{"compound": "ordered Sn₀.₅Ge₀.₅O₂", "space_group": "P2/c", "system": "biaxial ε∥ = +2%, (001) plane", "method": "rigid-ion Morse (force field)", "mean atomic volume [Å^3/atom]": 11}
{"compound": "CsNaCd8Bi6", "space_group": "Pmmm", "system": "+1.5% biaxial strain in the (001) plane", "method": "PET-OMat-S (machine-learned potential)", "mean atomic volume [Å^3/atom]": 34}
{"compound": "F₄Mn₃O₂", "space_group": "P4₂/mnm", "method": "PBE+U", "mean atomic volume [Å^3/atom]": 12}
{"compound": "Mo₃ReS₈ (molybdenum rhenium sulfide)", "space_group": "Imm2", "system": "+2.4% [100] uniaxial strain", "method": "DFT-LDA", "mean atomic volume [Å^3/atom]": 17}
{"compound": "Mn-Co-Ni compound MnCoNi₂", "space_group": "Pmm2", "system": "biaxial ε∥ = -4.5%, (001) plane", "method": "MEAM (force field)", "mean atomic volume [Å^3/atom]": 11}
{"compound": "Al₂As₂InSb", "space_group": "P3m1", "method": "PET-OMat-S (machine-learned potential)", "mean atomic volume [Å^3/atom]": 28}
{"compound": "W₄VN₅ (tungsten vanadium nitride)", "space_group": "I4/m", "system": "under 3 GPa", "method": "PET-OMat-S (machine-learned potential)", "mean atomic volume [Å^3/atom]": 10}
{"compound": "FeGe₂SeTe₂", "space_group": "P3m1", "method": "DFT (PBEsol)", "remark": "not the ground state", "mean atomic volume [Å^3/atom]": 22}
{"compound": "Zr₅TaC₄ (zirconium tantalum carbide)", "space_group": "P3m1", "system": "under 1.5 GPa", "method": "PET-OMAD-S (machine-learned potential)", "mean atomic volume [Å^3/atom]": 15}
{"compound": "Pt-Fe-Co-Ni compound PtFeCo₃Ni₃", "space_group": "P4mm", "method": "DFT (PBE)", "mean atomic volume [Å^3/atom]": 12}
{"compound": "SnReSe₄ (tin rhenium selenide)", "space_group": "P3m1", "system": "under 1 GPa", "method": "rev-vdW-DF2", "mean atomic volume [Å^3/atom]": 23}
{"compound": "CoNi₂RuSi₄ (cobalt nickel ruthenium silicide)", "space_group": "Pm", "system": "under 6 GPa", "method": "MACE-MPA-0 (machine-learned potential)", "mean atomic volume [Å^3/atom]": 12}